Calculated properties

| crystal | space group | case | method | remark | result |
|---|---|---|---|---|---|
| WC-type TaC | - | - | PBE | doubtful: it includes the strain energy of another functional's geometry | E − E_rocksalt 416.5 meV atom⁻¹ |
| Si5Ge7P16 | #1 | - | r2SCAN | - | E_f 0.1 eV atom⁻¹ |
| Sr3VMoO7 | I4mm | - | MACE-MPA-0 (machine-learned potential) | without LO-TO splitting | highest Γ-point phonon frequency 575 cm^-1 |
| Ta2NbCo9 | P-3m1 | +2% biaxial strain in the (10-10) plane | PBE | - | volume 12 Å^3/atom |